Calculated properties

compound & symmetry & theory & ΔE$_{f}$ [eV per atom] & measured \\
\hline
Ag8Hg3PdSn4Se16 & Cm & r2SCAN+rVV10 & -0.2 & - \\
TlGeF$_{5}$ & C2/c, #15 & r²SCAN & -2.5 & - \\
Ag$_{2}$MgSiS$_{4}$ & Pc, #7 & r2SCAN+rVV10 & -0.8 & - \\
ZnAl$_{2}$GeN$_{4}$ & Pmn2$_{1}$, #31 & r²SCAN & -1.0 & - \\
B2 LuAu & - & r²SCAN & -0.9 & - \\
Sc$_{4}$NiGe$_{8}$ & Pmm2, #25 & r²SCAN & -0.6 & - \\
CuAlO(AsO4) & P21/c & r²SCAN & -1.8 & - \\
K$_{2}$NaFeO$_{3}$ & P-1, #2 & r²SCAN & -1.6 & - \\
InAsTe3 & P21/c & r²SCAN & -0.1 & - \\
MgNiSiO$_{4}$ & Pnma, #62 & r2SCAN+U & -2.6 & - \\
FeNbTe3 & P21/m & r2SCAN+rVV10 & -0.4 & - \\
BaAl2Ge2 & P-3m1 & r²SCAN & -0.5 & - \\
SrTa$_{11}$Si$_{24}$ & C2, #5 & r²SCAN & -0.3 & - \\
tau-zirconium monohydrogen phosphate & - & r²SCAN & -2.4 & Zr(HPO4)2 (ζ): formation enthalpy = -756.2 kcal/mol (298 K, from sample refluxed in 12 M H3PO4 for 330 h, solution calorimetry) \\
AuTi$_{7}$(CO$_{3}$)$_{16}$ & P-1, #2 & r²SCAN & -1.8 & - \\
Ti$_{3}$GaAl$_{2}$ & P-3m1, #164 & r²SCAN & -0.3 & - \\